Task: estimate the LAK ΔSCF on r²SCAN geometries result for an O atom (neighbours In at 2.05 Å (which has 4 O), In at 2.07 Å (5 O), In at 2.08 Å (5 O)) in In2O3 with an amorphous structure (defect-free, quenched sample 2) (remark: not checked against measurements; a learned potential made the glass).
Answer: ΔEB(O 1s) with respect to the pristine-film O average 0.00 eV